With PET-OMat-S (machine-learned potential), we obtain for Fe3CoPdNi7 intermetallic in Pmm2 (-0.75% biaxial strain in the (001) plane) an E_strained − E_unstrained of 0.730 meV/atom and a mean in-plane normal stress in the tension-positive convention of -1.408 GPa.
With PET-OMat-S (machine-learned potential), we obtain for Al3GaB2As6 in Cm (-1.5% biaxial strain in the (001) plane, other dimensions held) an E_strained − E_unstrained of 5.362 meV/atom and a mean in-plane normal stress in the tension-positive convention of -2.964 GPa.
Calculations on Ga7P4As3 in R3 (+1% biaxial strain in the (0001) plane, other dimensions held) with DFT (PBEsol) yield an E_strained − E_unstrained of 2.578 meV/atom and a mean in-plane normal stress in the tension-positive convention of 1.893 GPa.
With PBEsol+D3(BJ), we obtain for zinc telluride (ZnTe) (-3% biaxial strain in the (110) plane) an E_strained − E_unstrained of 16.51 meV/atom and a mean in-plane normal stress in the tension-positive convention of -3.142 GPa.
Calculations on FeCoNi intermetallic in Imm2 (+1% uniaxial strain along [100]) with MEAM (force field) yield an E_strained − E_unstrained of 0.658 meV/atom and a stress along the uniaxial loading direction (positive for tension) of 1.814 GPa.
Calculations on a two-dimensional (2D) nanosheet of hafnium zirconium tin selenide (HfZrSn2Se8) (-1.2% uniaxial strain in its plane, at right angles to a shortest lattice vector) with DFT (PBEsol) yield an E_strained − E_unstrained of 1.003 meV/atom and a uniaxial membrane stress (negative in compression) of -0.640 N/m.
With DFT (PBEsol), we obtain for lithium tungsten oxide (Li2WO4) in Fd-3m (-2.4% biaxial strain in the (001) plane) an E_strained − E_unstrained of 4.747 meV/atom and a mean in-plane normal stress in the tension-positive convention of -2.887 GPa.
With revPBE, we obtain for MgSiO3 in R3c (-1.6% uniaxial strain along [1-100]) an E_strained − E_unstrained of 2.816 meV/atom and a stress along the uniaxial loading direction (positive for tension) of -6.056 GPa.
Calculations on titanium ruthenium iridium oxide (Ti2RuIrO8) in Cmm2 (-2% uniaxial strain along [010]) with SevenNet-0 (machine-learned potential) yield an E_strained − E_unstrained of 3.700 meV/atom and a stress along the uniaxial loading direction (positive for tension) of -5.354 GPa.
Calculations on palladium nickel germanide (PdNiGe2) in Pmn2_1 (+1.5% biaxial strain in the (001) plane, other dimensions held) with PET-OMat-S (machine-learned potential) yield an E_strained − E_unstrained of 5.709 meV/atom and a mean in-plane normal stress in the tension-positive convention of 3.846 GPa.
Calculations on a two-dimensional (2D) nanosheet of vanadium molybdenum oxide (VMoO5) (+2% uniaxial strain in its plane, at right angles to a shortest lattice vector, other dimensions held) with DFT (r2SCAN) yield an E_strained − E_unstrained of 3.270 meV/atom and a uniaxial membrane stress (negative in compression) of -0.906 N/m.
Calculations on α-Si3N4 (+2.4% biaxial strain in the (0001) plane) with DFT (LDA) yield an E_strained − E_unstrained of 17.67 meV/atom and a mean in-plane normal stress in the tension-positive convention of 11.30 GPa.
With MACE-MPA-0 (machine-learned potential), we obtain for scandium indium gallium oxide (ScIn2GaO6) in R3 (+1.5% biaxial strain in the (0001) plane, other dimensions held) an E_strained − E_unstrained of 6.666 meV/atom and a mean in-plane normal stress in the tension-positive convention of 5.750 GPa.
Calculations on HfSiC2 in P6_3mc (+1.6% biaxial strain in the (0001) plane, other dimensions held) with SevenNet-0 (machine-learned potential) yield an E_strained − E_unstrained of 8.975 meV/atom and a mean in-plane normal stress in the tension-positive convention of 6.763 GPa.
With DFT (r2SCAN), we obtain for R8 Si in R-3 (+2% biaxial strain in the (0001) plane, other dimensions held) an E_strained − E_unstrained of 9.829 meV/atom and a mean in-plane normal stress in the tension-positive convention of 4.236 GPa.
With DFT (PBEsol), we obtain for a two-dimensional (2D) nanosheet of Sb2STe2 (+0.75% biaxial strain in its plane) an E_strained − E_unstrained of 0.744 meV/atom and a mean normal membrane stress (tension positive) of 0.635 N/m.
With DFT (LDA), we obtain for NbSrSbS6 in P312 (-1.5% uniaxial strain along [0001]) an E_strained − E_unstrained of 0.600 meV/atom and a stress along the uniaxial loading direction (positive for tension) of -0.469 GPa.
Calculations on Se in P3_121 (-0.75% biaxial strain in the (0001) plane) with PET-OMAD-S+D3(BJ) (machine-learned potential) yield an E_strained − E_unstrained of 0.386 meV/atom and a mean in-plane normal stress in the tension-positive convention of -0.371 GPa.
Calculations on potassium lanthanum titanium oxide (KLaTi2O6) in Amm2 (+2.25% shear strain between [100] and [001]) with MACE-MPA-0 (machine-learned potential) yield an E_strained − E_unstrained of 1.780 meV/atom and a shear stress component of 2.075 GPa.
With SevenNet-0 (machine-learned potential), we obtain for MnSiN2 in Pna2_1 (+3.6% biaxial strain in the (001) plane, other dimensions held) an E_strained − E_unstrained of 35.47 meV/atom and a mean in-plane normal stress in the tension-positive convention of 13.21 GPa.
With DFT (PBE), we obtain for RuAl2 intermetallic in I4/mmm (+2% uniaxial strain along [100], other dimensions held) an E_strained − E_unstrained of 4.713 meV/atom and a stress along the uniaxial loading direction (positive for tension) of 5.409 GPa.
Calculations on Al4P2BiSb in Pmm2 (-1.2% uniaxial strain along [010]) with PBE+D3(BJ) yield an E_strained − E_unstrained of 1.094 meV/atom and a stress along the uniaxial loading direction (positive for tension) of -1.179 GPa.
Calculations on tetragonal perovskite TiBaO3 (+1% biaxial strain in the (110) plane) with BLYP (remark: doubtful: it relaxed to a cell whose proportions differ from the given one's by over 8%) yield an E_strained − E_unstrained of 1.472 meV/atom and a mean in-plane normal stress in the tension-positive convention of 1.831 GPa.
With GFN1-xTB (tight binding), we obtain for ordered InP0.4As0.6 in R3m (+1.5% biaxial strain in the (11-20) plane) an E_strained − E_unstrained of 3.274 meV/atom and a mean in-plane normal stress in the tension-positive convention of 1.296 GPa.
With MACE-MPA-0 (machine-learned potential), we obtain for indium cobalt bismuth sulfide (InCo3BiS2) in R-3m (+1.5% biaxial strain in the (0001) plane) an E_strained − E_unstrained of 3.275 meV/atom and a mean in-plane normal stress in the tension-positive convention of 2.052 GPa.
With DFT (LDA), we obtain for PbBr2 in Cmce (+1% biaxial strain in the (001) plane, other dimensions held) an E_strained − E_unstrained of 0.955 meV/atom and a mean in-plane normal stress in the tension-positive convention of 0.450 GPa.
With rev-vdW-DF2, we obtain for ordered W0.5Mo0.5O3 in Pm (-1% biaxial strain in the (001) plane) an E_strained − E_unstrained of 2.579 meV/atom and a mean in-plane normal stress in the tension-positive convention of -3.196 GPa.
With MACE-MPA-0 (machine-learned potential), we obtain for MnFePd3Ni3 intermetallic in P4mm (-1% biaxial strain in the (001) plane) an E_strained − E_unstrained of 1.447 meV/atom and a mean in-plane normal stress in the tension-positive convention of -1.827 GPa.
With DFT (r2SCAN), we obtain for cubic AlCs3F6 (-1% uniaxial strain along [111]) an E_strained − E_unstrained of 0.122 meV/atom and a stress along the uniaxial loading direction (positive for tension) of -0.203 GPa.
With hybrid DFT (HSE06), we obtain for MgGeN2 in P3m1 (+1.6% uniaxial strain along [0001]) (remark: doubtful: it includes the strain energy of another functional's geometry) an E_strained − E_unstrained of 6.277 meV/atom.
Calculations on Bi3SbTe6 in R3m (-2% biaxial strain in the (0001) plane) with GFN1-xTB (tight binding) yield an E_strained − E_unstrained of 4.488 meV/atom and a mean in-plane normal stress in the tension-positive convention of -1.207 GPa.
With DFT (PBE), we obtain for yttrium indium gallium oxide (YInGa2O6) in Cm (+1.2% uniaxial strain along [100]) an E_strained − E_unstrained of 0.564 meV/atom and a stress along the uniaxial loading direction (positive for tension) of 1.336 GPa.